Computed values

According to DFT-r2SCAN, MgAg8In2 (C2/m) has a 400–700 nm absorption cross section per volume of a sphere in water in the small-particle limit of 16 μm²/μm³ and a 700–1350 nm absorption cross section per volume of a sphere in water in the small-particle limit of 2.1 μm²/μm³.
At the DFT-r2SCAN level, Ca3Ag3Au2 (P-62m) shows a 400–700 nm absorption cross section per volume of a sphere in water in the small-particle limit of 33 μm²/μm³ and a 700–1350 nm absorption cross section per volume of a sphere in water in the small-particle limit of 6.5 μm²/μm³.
At the DFT-r2SCAN level, PtCuAgIn (F-43m) shows a 400–700 nm absorption cross section per volume of a sphere in water in the small-particle limit of 36 μm²/μm³ and a 700–1350 nm absorption cross section per volume of a sphere in water in the small-particle limit of 1.4 μm²/μm³.
According to DFT-r2SCAN, Ba2Pt3AgZn4 (P-4m2) has a 400–700 nm absorption cross section per volume of a sphere in water in the small-particle limit of 22 μm²/μm³ and a 700–1350 nm absorption cross section per volume of a sphere in water in the small-particle limit of 5.3 μm²/μm³.
At the DFT-r2SCAN level, Ba2Ag4In3Ga (P-4m2) shows a 400–700 nm absorption cross section per volume of a sphere in water in the small-particle limit of 33 μm²/μm³ and a 700–1350 nm absorption cross section per volume of a sphere in water in the small-particle limit of 4.4 μm²/μm³.
According to DFT-r2SCAN, SrAgAl2 (Cmcm) has a 400–700 nm absorption cross section per volume of a sphere in water in the small-particle limit of 18 μm²/μm³ and a 700–1350 nm absorption cross section per volume of a sphere in water in the small-particle limit of 7.7 μm²/μm³.
At the DFT-r2SCAN level, Y2Ir5GaB2 (P4/mbm) shows a 400–700 nm absorption cross section per volume of a sphere in water in the small-particle limit of 11 μm²/μm³ and a 700–1350 nm absorption cross section per volume of a sphere in water in the small-particle limit of 4.7 μm²/μm³.
According to r2SCAN+rVV10, Y6SnAs2Te3 (C2/m) has a 400–700 nm absorption cross section per volume of a sphere in water in the small-particle limit of 13 μm²/μm³ and a 700–1350 nm absorption cross section per volume of a sphere in water in the small-particle limit of 10 μm²/μm³.
At the DFT-r2SCAN level, WMn4Al3 (P4/mmm) shows a 400–700 nm absorption cross section per volume of a sphere in water in the small-particle limit of 11 μm²/μm³ and a 700–1350 nm absorption cross section per volume of a sphere in water in the small-particle limit of 3.5 μm²/μm³.
According to DFT-r2SCAN, PrP2 (P21/c) has a 400–700 nm absorption cross section per volume of a sphere in water in the small-particle limit of 7.4 μm²/μm³ and a 700–1350 nm absorption cross section per volume of a sphere in water in the small-particle limit of 1.5 μm²/μm³.
At the DFT-r2SCAN level, MoNi2B4 (Immm) shows a 400–700 nm absorption cross section per volume of a sphere in water in the small-particle limit of 13 μm²/μm³ and a 700–1350 nm absorption cross section per volume of a sphere in water in the small-particle limit of 5.5 μm²/μm³.
At the DFT-r2SCAN level, LiEuAsS3 (P21/c) shows a 400–700 nm absorption cross section per volume of a sphere in water in the small-particle limit of 3.1 μm²/μm³ and a 700–1350 nm absorption cross section per volume of a sphere in water in the small-particle limit of 3.1 μm²/μm³.
At the DFT-r2SCAN level, SrMg2Pt4Ge4 (I-42m) shows a 400–700 nm absorption cross section per volume of a sphere in water in the small-particle limit of 13 μm²/μm³ and a 700–1350 nm absorption cross section per volume of a sphere in water in the small-particle limit of 4.1 μm²/μm³.
According to r2SCAN+rVV10, Sr2LaZn2As4 (C2/m) has a 400–700 nm absorption cross section per volume of a sphere in water in the small-particle limit of 6.2 μm²/μm³ and a 700–1350 nm absorption cross section per volume of a sphere in water in the small-particle limit of 2.5 μm²/μm³.
According to DFT-r2SCAN, Ca2Rh3P2 (C2/m) has a 400–700 nm absorption cross section per volume of a sphere in water in the small-particle limit of 19 μm²/μm³ and a 700–1350 nm absorption cross section per volume of a sphere in water in the small-particle limit of 6.2 μm²/μm³.
According to DFT-r2SCAN, Ti4InBiN2 (P-6m2) has a 400–700 nm absorption cross section per volume of a sphere in water in the small-particle limit of 17 μm²/μm³ and a 700–1350 nm absorption cross section per volume of a sphere in water in the small-particle limit of 4.6 μm²/μm³.